DFT results

crystal, symmetry, lab value, theory, result
Mo7 N6, R-3m, -, r²SCAN, ρ 9.23 g/cc; decomposition energy (negative if stable) 35 meV per atom; cohesive energy of the solid 5.71 eV per atom; electronic DOS g(EF) 0.46 per eV per atom
Zr2TiS3Cl3, P2/c, -, r2SCAN+rVV10, ρ 3.67 g/cc; decomposition energy (negative if stable) 17 meV per atom; cohesive energy of the solid 5.28 eV per atom
SrHfS3 (strontium hafnium sulfide), R-3, -, r²SCAN, ρ 4.74 g/cc; decomposition energy (negative if stable) 46 meV per atom; cohesive energy of the solid 5.46 eV per atom
B3 beryllium telluride, -, density = 5.09 g/cm³, r²SCAN, ρ 4.99 g/cc; decomposition energy (negative if stable) -469 meV per atom